{"compound": "Zr4Pt2CN", "space_group": "P-3m1, No. 164", "method": "WC", "density of states within about 0.2 eV of the Fermi level [states/eV per atom]": 0.709}
{"compound": "HfZrCrMo3", "space_group": "R3m, No. 160", "method": "DFT (PBEsol)", "longitudinal speed of sound in a polycrystal [km/s]": 5.394, "transverse speed of sound in a polycrystal [km/s]": 2.550, "elastic Debye temperature [K]": 333.0}
{"compound": "CaPdN", "space_group": "P4_2/mmc, No. 131", "method": "r2SCAN meta-GGA", "density [g/cm³]": 5.345, "mean distance to the nearest neighbour [Å]": 2.127, "lattice constant a [Å]": 3.817, "lattice constant c [Å]": 6.845, "mean distance from the Pd site to its 2 nearest neighbours [Å]": 1.909}
{"compound": "Sr4SiGeO8", "space_group": "F222", "system": "+1.5% shear strain between [100] and [001]", "method": "HSE06 hybrid DFT", "calculated smallest direct gap [eV]": 5.483, "energy relative to the unstrained cell [meV/atom]": 0.346, "shear stress [GPa]": 0.473}
{"compound": "InAl3P2As2", "space_group": "Amm2, No. 38", "method": "PET-OMat-S (machine-learned potential)", "mean lattice thermal conductivity at 300 K [W/(m K)]": 21.83, "mean lattice thermal conductivity at 300 K with a single isotope of each element [W/(m K)]": 21.86}
{"compound": "Ir7Al", "space_group": "Fm-3m, No. 225", "method": "DFT (PBEsol)", "Poisson's ratio (Hill average)": 0.252, "longitudinal speed of sound in a polycrystal [km/s]": 5.548, "transverse speed of sound in a polycrystal [km/s]": 3.194, "elastic Debye temperature [K]": 438.5}
{"compound": "GaAl6Sb3As4", "space_group": "C2/m, No. 12", "method": "DFT (PBEsol)", "bulk modulus [GPa]": 74}
{"compound": "Zn3InAlSe3S3", "space_group": "P1, No. 1", "method": "DFT (PBEsol)", "electron effective mass [electron masses]": 0.17}
{"compound": "BeGePAs", "space_group": "I2_12_12_1, No. 24", "method": "DFT (PBEsol)", "formation energy [eV per atom]": -0.21}
{"compound": "Cd4TeSe3", "space_group": "Pm-3m, No. 221", "method": "HSE06 hybrid DFT", "calculated band gap [eV]": 0.00}
{"compound": "CdGa2O4", "space_group": "P-42m", "system": "+2.4% biaxial strain in the (001) plane, other dimensions held", "method": "r²SCAN+D4", "lowest optical phonon at the zone centre (negative if imaginary) [cm⁻¹]": 90.78, "mean electronic relative permittivity": 3.592, "long-wavelength refractive index (mean over directions)": 1.895}
{"compound": "TiNbGe", "space_group": "P4/nmm", "method": "optB88-vdW", "density of states within about 0.2 eV of the Fermi level [states/eV per atom]": 0.654, "energy relative to the P-62m structure [meV/atom]": 50.91}